formula & symmetry & case & functional & remark & result \\
\hline
reaction Ru(chd)(CO)3* → Ru(CO)3* + chd* on Ru(0001) precovered with 7.5 CO per nm² & - & 1.59 nm² cell, chd: 1,3-cyclohexadiene & harmonic transition-state theory on r²SCAN+rVV10//rev-vdW-DF2 & the same calculation in rev-vdW-DF2 missed its lab check on clean surfaces' barriers; the barrier may be too high, as the path starts above the reactants' lowest state; the path may rise further; only an estimate, as no saddle converged; may be too fast, as any rise to the separated fragments isn't counted & lg(k_fwd/s⁻¹) at 200 °C -13.8; lg(k_fwd/s⁻¹) at 300 °C -9.0; lg(k_fwd/s⁻¹) at 400 °C -5.6; base-10 logarithm of the reaction probability per incident gas molecule at 300 °C, if not blocked by the layer 0.0 \\
amorphous multicomponent oxide with In, Ga and Zn cations in a mole ratio of 1:1:2 & - & O atom (bonded to 1 Ga and 2 Zn; 2.93 Å from the defect) at an O vacancy with one H 3.1 Å away (charge -1; as H on metal; the missing O was bonded to 2 Ga and 1 Zn; the metals nearest to the vacant site are In at 1.8 Å, Zn at 2.1 Å, Ga at 2.7 Å, In at 3.0 Å and Ga at 3.1 Å) & HSE06 on r²SCAN geometries & such values missed their lab check; a learned potential made the glass; it may ionize in a larger cell; metals trap two of the electrons, and in HSE06 such forms are almost never as stable as charge +1; the sign means little, as η is near 1 & ¹⁷O quadrupole coupling constant (C_Q) -4.40 MHz \\
fluorinated α-Al2O3 (0001) surface with an F coverage of 15.3 nm⁻² & - & ligand transfer F* + AlCl2(CH3) → Cl* + AlFCl(CH3), which hands Cl to a top Al atom (originally bonded to 3 O and 3 F), surface unit cell of 1.37 nm² & r²SCAN+rVV10 & - & zero-point energy contribution to the activation energy from the adsorbed state 0.00 eV; difference in zero-point vibrational energy between the transition state and the separated reactants 0.03 eV; zero-point energy correction to the pre-reaction adsorption energy 0.03 eV \\
a-In-Ga-O (cation ratio In:Ga = 2:1) & - & O atom (bonded to 3 In and 2 Ga; 2.93 Å from the defect) at interstitial H (charge +1; as a hydroxyl; nearest metals Ga at 2.6 Å, In at 2.7 Å, In at 2.8 Å, In at 2.8 Å and Ga at 3.1 Å) & LAK on r²SCAN geometries & such values missed their lab check; a learned potential made the glass & ¹⁷O quadrupole coupling constant (C_Q) -2.19 MHz \\
rutile GeO2 & - & Cu substitutional on Ge, 0 charge state, S = 3/2, symmetry close to Cs & PBEsol on HSE06 geometries & not a gapped ground state in this method & total copper spin population 0.98 electrons; total germanium spin population -0.01 electrons; total oxygen spin population 2.03 electrons \\
MgAl2O4 & Fd-3m & spinel structure, in tension along [110], other stresses relaxed & r²SCAN & - & strain energy at 1% tensile strain 0.8 meV atom⁻¹; strain energy at 2.5% tensile strain 5.0 meV atom⁻¹; strain energy at 5% tensile strain 18.9 meV atom⁻¹; strain energy at 7.5% tensile strain 40.1 meV atom⁻¹; strain energy at 10% tensile strain 66.8 meV atom⁻¹; strain energy at 12.5% tensile strain 97.1 meV atom⁻¹ \\
SiClI2* → SiI2* + Cl* on C49 TiSi2(021) (Si-terminated, a < c < b setting) & - & - & harmonic transition-state theory on rev-vdW-DF2 & this method missed its lab check on barriers; the surface itself rearranges; an adsorbate has partly split & lg(k_fwd/s⁻¹) at 200 °C 7.4; lg(k_fwd/s⁻¹) at 300 °C 8.4; lg(k_fwd/s⁻¹) at 400 °C 9.1 \\
α-quartz SiO2(10-10) with 7.6 vicinal silanols per nm², after replacing 7.6 OH per nm² by Cl & - & reaction OH(surface) + HCl(g) → Cl(surface) + H2O(g), surface unit cell of 1.31 nm² & RPBE//r²SCAN+rVV10 & not checked against measurements & ΔEr averaged over coverage from 0 to this value 0.48 eV; mean energy change of the reaction on going from 5.4 nm⁻² to this coverage 0.48 eV \\
a single Ge adatom on bare NiSi(010), in the setting Pnma, whose b is the shortest axis & - & - & rev-vdW-DF2 & not checked against measurements; probably depends on the cell's size; the thin slab distorts; the surface is metastable, as it has a lower form & adsorption energy relative to the free atom (negative = bound) -4.566 eV \\
amorphous multicomponent oxide with In, Ga and Zn cations in a mole ratio of 1:4:1 & - & O atom (bonded to 3 Ga; 3.46 Å from the defect) at interstitial H (charge -1; as a hydroxyl; nearest metals Ga at 2.4 Å, Ga at 2.4 Å, Ga at 2.5 Å, In at 2.6 Å and Ga at 2.8 Å) & r²SCAN & not checked against measurements; a learned potential made the glass; metals trap two of the electrons, and in HSE06 such forms are almost never as stable as charge +1; includes a lasting rearrangement of the glass; without the cell's charged background, about 0.2 eV higher per unit of positive charge; with the core hole its sign may differ & initial-state oxygen 1s core-electron binding energy minus its mean value in the film without defects 0.36 eV; O 1s binding energy shift in the initial-state approximation, relative to the same atom without the defect -0.34 eV \\
amorphous Ga-Zn oxide (Ga:Zn = 5:1) & - & O atom (neighbours Ga at 1.85 Å (which has 4 O), Ga at 1.91 Å (5 O), Ga at 2.00 Å (5 O)), defect-free, quenched sample 4, 1 eV broadening, energy scale calibrated to ZnO's measured peak & r²SCAN with a full core hole & such values missed their lab check; a learned potential made the glass & O K-edge absorption onset at a cross section of 0.25 Mb 532.95 eV; O K-edge XAS intensity-weighted average energy (IWAE, 528–548 eV) 538.76 eV; position of the 1st of 3 absorption peaks at the O K edge 534.8 eV; energy of the 2nd of 3 peaks in the O K-edge XANES 538.8 eV; energy position of peak 3 of 3 in the O K-edge absorption spectrum 541.4 eV \\
cubic AlSc & Pm-3m & vacancy-assisted Ga migration, Al-site species + V_Al pair, chemical-potential range cut off by elemental precipitation or spontaneous vacancies, stability against other compounds not imposed & PBEsol on r²SCAN geometries & the same calculation in r2SCAN missed its lab check; the whole cell distorts, so it may depend on the cell's size; an upper bound; diffusion in real samples may be far faster & activation energy of diffusion with equilibrium vacancies, Sc-rich 3.09 eV; activation energy of diffusion with equilibrium vacancies, Al-rich 4.03 eV \\